DFT results

Crystal, Symmetry, Case, Method, Minimum distance between the two manganese atoms [angstrom]
Ir5 Mn1 Sn6, No. 150, two solute atoms far from each other, DFT-r2SCAN, 4.932